DFT results

Mo4S8I (P2/m) was studied in r2SCAN+rVV10, where its formation energy from the elements equals -0.89 eV/atom.
SnGeTe2 (P4/mmm) was studied in vdW-DF3-opt2, where its V/N equals 29.5 Å3/atom.
Ba₂PtH₄ (P6̄m2, hexagonal) was studied in r2SCAN+rVV10, where its magnetization M equals 0.00 μB/atom.
Nd₂Ti₂O₅Se₂ (I4/mmm, tetragonal) was studied in r²SCAN, where its V/N equals 16.6 Å3/atom.
Ti₂CdC MAX phase was studied in r²SCAN, where its r2SCAN resistivity of a square wire of width 8 nm at room temperature equals 19.7 μΩ·cm.
Within r²SCAN, PbBr2 (P21/m) is found to have a magnetization M of 0.00 μB/atom.
Within r²SCAN, BiTaO4 (C2/c) is found to have an electron DOS mass of 2.52 m_0, a lightest principal electron mass of 0.92 m_0, an electron effective mass in the heaviest direction of 2.48 m_0, an energy separation to the next conduction band at the CBM of 0.23 eV, a hole density-of-states effective mass of 1.48 m_0 and a smallest principal effective mass of holes of 0.56 m_0.
Within HSE06, NaAuS2 (C2/m) is found to have a calculated smallest direct gap of 2.03 eV.
CaGeTe₂ (R3̄m, rhombohedral) was studied in r2SCAN+rVV10, where its formation energy from the elements equals -0.90 eV/atom.
Within r²SCAN, TiMo₂B₄ (Immm, orthorhombic) is found to have a √⟨v_F²⟩ of 5.99 10⁵ m/s.
Sc2Mo3Sn4 (Immm) was studied in r²SCAN, where its largest atomic magnetic moment equals 0.11 μB, its volume magnetization μ0M equals 0.01 T and its magnitude of the spin polarization at the Fermi level equals 0.0 %.
Y₃Se₄ (Pm3̄m, cubic) was studied in r²SCAN, where its room-temperature resistivity equals 31.9 μΩ·cm.